Simulation summary

When Hf2 Nb1 Te6 [C2/m] is calculated with r²SCAN+D3(BJ), the DOS near EF (about ±0.4 eV) is 0.462 states/eV per atom, the VRH shear modulus G is 16.06 GPa, the VRH Young's modulus is 40.51 GPa and the ν (Hill average) is 0.261.
When Br2 Cd1 Cl2 Na2 [Cmmm] is calculated with PET-OMAD-S (machine-learned potential), the bulk modulus B0 is 17 GPa.
When O-site C in Ba2 O6 Sn1 Y1 [Fm-3m] (16.7% C doping) is calculated with AM05, the DOS near EF (about ±0.4 eV) is 0.452 states/eV per atom.
When Ge1 P1 Ru2 Sr1 [I4mm] is calculated with BEEF-vdW, the bulk modulus B0 is 76 GPa.
We ran DFT-r2SCAN on Pd1 Ta1 (110) [P4/nmm] (9.3 Å thick) and found that its DOS near EF (about ±0.2 eV) is 0.770 states/eV per atom.
When Be1 P2 Sr2 (100) [Cmc2_1] (7.9 Å thick) is calculated with DFT-HSE06 (remark: doubtful: it includes the strain energy of another functional's geometry), the surface formation energy is 0.9 J m-2.
When H4 Mg4 P1 Ra4 Sb3 [P3m1] is calculated with SOGGA, the mh* (harmonic average over directions) is 0.551 m_e and the excess enthalpy over a mechanical mixture of P3m1 RaMgPH and P3m1 RaMgSbH is 5.739 meV per atom.
When a neutral Cl interstitial in KCdBiCl6 [P312] (27-atom cell) is calculated with DFT-r2SCAN, the total magnetization of the cell is 1 μ_B and the maximum site-projected spin moment is 0.481 μ_B.
When ordered W0.5Mo0.5Si (110) [P4mm] (11.2 Å thick) is calculated with DFT-PBEsol, the surface formation energy is 2.5 J m-2.
When Al1 As2 Ga3 In1 P3 [C222] is calculated with SG4, the mh* (harmonic average over directions) is 0.202 m_e and the excess enthalpy over a mechanical mixture of I-4m2 In4AlP3As2 and I-4m2 Ga4AlP3As2 is 9.564 meV per atom.
When Cd12 Hg4 P1 S15 [Imm2] is calculated with r²SCAN+D3(BJ)-ATM, the computed max. energy gap near EF is 0.801 eV and the computed highest occupied to lowest unoccupied eigenvalue gap is 0.000 eV.
We ran DFT-HSE06 on a neutral O-site vacancy (site 3 of 3) in C1 O5 Sc5 [C2/m] (supercell size: 33 atoms, reference: pure elements) (remark: doubtful: it includes the strain energy of another functional's geometry) and found that its formation enthalpy is 6.7 eV.
When neutral interstitial H in ruthenia (RuO2) [P4_2/mnm] (simulation box of 24 atoms) is calculated with DFT-PBEsol, the largest host-atom relaxation distance is 0.260 angstrom.
We ran DFT-HSE06 on Mo3 Se3 Te5 W1 [P1] and found that its computed max. energy gap near EF is 1.140 eV and its computed highest occupied to lowest unoccupied eigenvalue gap is 1.140 eV.
We ran DFT-HSE06 on Cd7 Se1 Te7 Zn1 [Pmm2] and found that its computed energy band gap is 1.4 eV.
We ran DFT-HSE06 on Ba1 In1 O3 [Pm-3m] and found that its DOS near EF (about ±0.4 eV) is 0.599 states/eV per atom.